First-principles data

ωB97M-V/C-PCM//B3LYP-D4 gives In(OH)2(H2O)–OIn(OH)2(H2O) + H2O (aqueous In–O cleavage assisted by NH3, In2O3 cluster model) (3 additional explicit water molecules, 1 M etchant, hydrolysis) (remark: this method missed its lab check; in ωB97M-V/SMD it lies below a neighboring minimum, so is no barrier from that side; includes the metal's uptake of water; the metal may hold too few waters; forms with a further bridge, which can be much lower, were left out) a Gibbs energy of the transition state relative to the separated reactants (In-O breaks, 25 °C) of -44.5 kJ/mol.
HSE06+D3(BJ) gives an O vacancy near the interface between amorphous HfO2 and monolayer WSe2, HfO2 on top (6.3 Å deep in the a-HfO2 layer measured from interface 1, bonded to 3 Hf) (remark: one site in one model; one charge is only metastable; the glass itself may hold the carrier; a nearby site is lower; a lower state of another sort isn't counted; includes a wider rearrangement of the stack; not converged with the cell's size; a lower structure may be missing; this method missed its lab check; includes rebonding) a vertical level above valence band of monolayer WSe2 (charge +1 to +2) of 0.98 eV, a relaxation energy after the vertical transition (charge +1 to +2) of 1.27 eV and a mass-weighted displacement ΔQ between the charge states (+2/+1) of 25.8 amu^½ Å.
GGA-PBEsol predicts that P42/nmc tetragonal HfO2 containing 6.25% barium and 6.25% tungsten on the metal sites (fully relaxed, single Hf28Ba2W2O64 SQS) (remark: the same calculation in r2SCAN+rVV10 missed its lab check; the tetragonal cell is distorted, and is tetragonal only on average) has an energy relative to the polar Pca21 phase of -5.3 meV per formula unit.
r²SCAN gives interstitial H in amorphous In-Hf-Zn oxide (In:Hf:Zn = 3:1:2) (charge -1, as a hydroxyl whose O is bonded to In at 2.15 Å, In at 2.20 Å, Hf at 2.33 Å, with the next O 1.72 Å from H) (remark: a learned potential made the glass; this method's wavenumbers just missed their lab check) a harmonic O-H stretch wavenumber of 3142 cm-1, a O-H bond length of 0.992 Å and a Bader charge of H of 0.61 e.
r2SCAN+rVV10 gives the etch step XeF2(g) → 2 F (each on 1 Ta) + Xe (on 1 Ta) (XeF2 breaking its Xe-F bond) on TaC (100) surface, no adsorbates (1.29 nm² slab cell) (remark: not checked against measurements; no saddle was found) an activation barrier (from the start of the path) of 0.00 eV.
LAK with a full core hole on r2SCAN geometries gives an O atom (neighbours Zn at 1.92 Å (which has 4 O), Ga at 1.94 Å (5 O), Zn at 1.96 Å (4 O), Zn at 2.09 Å (4 O)) in amorphous 1:3:6 indium-gallium-zinc oxide (defect-free, melt-quenched sample 7, broadened by 1 eV, energy scale aligned to the experimental peak of ZnO) (remark: such values missed their lab check; a learned potential made the glass) an onset of the O K-edge absorption (where the cross-section reaches 0.25 Mb) of 532.01 eV, a centroid of the O K-edge absorption (over 528 to 548 eV) of 539.11 eV, a peak energy of the O K-edge absorption (1st of 4 peaks) of 535.1 eV, a peak energy of the O K-edge absorption (2nd of 4 peaks) of 537.1 eV, a peak energy of the O K-edge absorption (3rd of 4 peaks) of 539.8 eV and a peak energy of the O K-edge absorption (4th of 4 peaks) of 543.7 eV.
BEEF-vdW on rev-vdW-DF2 geometries gives an ordered monolayer of the phosphonic acid C12H27O3P (R-PO(OH)2 → RPO3H* + H*, R = dodecyl, H* on a surface anion) on bare AlN(10-10) (remark: this kind of calculation missed its lab check; at one density or more, protons moved, so the layer isn't quite the equation's product; at one density or more, the molecules pull a cation off the surface, and may etch it) a packing density with the lowest energy per molecule (out of 2.59, 3.24 and 4.32) of 3.24 molecules/nm².
r²SCAN predicts that Tc at the Si position in beta-N4Si3 (P63/m) (total magnetization (μB): 1 for q = 0, 0 for q = -1) (remark: from an extrapolated curve; such barriers missed their lab check, and real ones can be far lower) has a classical capture barrier from the configuration-coordinate curves (hole capture at charge -1) of 1.70 eV.
PBEsol ΔSCF on r2SCAN+rVV10 geometries gives a Ti atom (bonded to 4 O) of intact adsorbed Ti(OiPr)4 on adsorbate-free Ru(0001) (surface coverage 0.63 nm⁻²) (remark: its lab check passed, but had no case like this; its calibration, in a metal, may not carry over; less sure for a transition metal in a compound) a core-level Ti 2p3/2 binding energy (from the Fermi level, calibrated to one measured line) of 455.79 eV.
HSE gives Au on Si's site in zinc-blende SiGe (F-43m) (an ordered alloy, net spin 2 μB at charge +1 and 1 μB at charge 0) (remark: the spin is unsure; a lower electronic state was found; such energies were too low in their lab check) a vertical emission energy if radiative (electron capture at charge +1) of 0.80 eV, a vertical photoionization energy (electron release from charge 0) of 1.03 eV, a vertical emission energy if radiative (hole capture at charge 0) of 0.06 eV and a vertical photoionization energy (hole release from charge +1) of 0.29 eV.
HSE06 on r2SCAN geometries gives an In atom (bonded to 6 O; 2.69 Å from the defect) at interstitial H (charge -1; as a hydroxyl; nearest metals In at 2.6 Å, In at 2.7 Å, In at 2.7 Å, In at 2.9 Å and In at 3.5 Å) in amorphous In2O3 (remark: such values missed their lab check, which had only other elements; a learned potential made the glass; it may ionize in a larger cell; metals trap two of the electrons, and in HSE06 such forms are almost never as stable as charge +1; includes a lasting rearrangement of the glass) a quadrupole coupling C_Q of ¹¹⁵In of 219 MHz.
HSE06 on r2SCAN geometries gives V-substituted 4H-SiC (P63mc, dopant concentration 7.6×10²⁰ cm⁻³, 1.56% of Si positions) (neutral impurity under periodic boundary conditions, cubic-like (k) site surrounded by 4 C, site-symmetry group m (Cs), cell held at the undoped r2SCAN lattice, without spin-orbit coupling) (remark: not checked against measurements; another form is close in energy, and other methods may prefer it) a shift on doping of the lowest level into which the conduction band edge splits (majority spin) of -0.156 eV, a spectral weight of the lowest level into which the conduction band edge splits (majority spin) of 31 %, a shift on doping of the second-lowest level into which the conduction band edge splits (majority spin) of -0.038 eV, a spectral weight of the second-lowest level into which the conduction band edge splits (majority spin) of 29 %, a shift on doping of the third-lowest level into which the conduction band edge splits (majority spin) of 0.065 eV and a spectral weight of the third-lowest level into which the conduction band edge splits (majority spin) of 31 %.
ωB97M-V/SMD//B3LYP-D4 predicts that aqueous Al-O scission with HCl as the etching species (AlCl2(H2O)-OAl(OH)2(H2O) cluster for Al2O3) (microsolvated by 3 additional H2O, c(preassociated etchant) = 1 mol/L, entering ligand first adds to the metal center) (remark: this method missed its lab check; includes the metal's uptake of water; the metal may hold too few waters; forms with a further bridge, which can be much lower, were left out) has a Gibbs energy of the reactant complex relative to the separated reactants (25 °C) of -52.2 kJ/mol, a Gibbs energy of the first transition state relative to the separated reactants (Al-Cl forms and H transfer, 25 °C) of -24.9 kJ/mol, a Gibbs energy of the intermediate relative to the separated reactants (with the bond whole and a new group other than water on the metal, 25 °C) of -34.5 kJ/mol, a Gibbs energy of the second transition state relative to the separated reactants (Al-O breaks, 25 °C) of 8.8 kJ/mol and a Gibbs energy of the product complex relative to the separated reactants (25 °C) of -15.6 kJ/mol.
HSE gives a regular Si atom (as a self-trapping site) near the interface of SiO2 on Si(001) (model 4) (2.9 Å deep in the a-SiO2 layer measured from interface 1, bonded to 4 O) (remark: one site in one model) a net spin moment (charge state 0) of 0.00 μB.
r2SCAN with half a core hole predicts that an O atom (neighbours Ga at 1.84 Å (which has 4 O), Zn at 2.02 Å (4 O), In at 2.03 Å (4 O); 3.01 Å from the defect) at an O vacancy (charge 0; the missing O was bonded to 1 In and 2 Zn; nearest metals Zn at 1.7 Å, Zn at 1.7 Å, In at 2.5 Å, Ga at 3.6 Å and Zn at 3.6 Å) in amorphous InGaZnO4 (cooled at 270 K/ps) (1 eV broadening, energy scale calibrated to ZnO's measured peak) (remark: such values missed their lab check; a learned potential made the glass) has a peak energy of the O K-edge absorption (5th of 5 peaks) of 545.2 eV.
transition-state theory on RPBE//r2SCAN+rVV10 predicts that the reaction SiH3* → SiH2* + H* (further dissociation; following SiH3(NiPr2) → SiH3* + NiPr2*; the grafted Si is bonded to no atom of the surface) on bare TiN(100) (1.16 nm² cell) (remark: not checked against measurements) has a log10 of the rate constant of crossing the barrier in s⁻¹ (100 °C) of -3.3, a log10 of the rate constant of crossing the barrier in s⁻¹ (200 °C) of 0.0, a log10 of the rate constant of crossing the barrier in s⁻¹ (300 °C) of 2.1 and a log10 of the rate constant of crossing the barrier in s⁻¹ (400 °C) of 3.6.